Calculations on Cd2Zn2STe2Se (Pm) with r2SCAN meta-GGA (remark: without LO-TO splitting) yield a top optical phonon of 267 cm-1.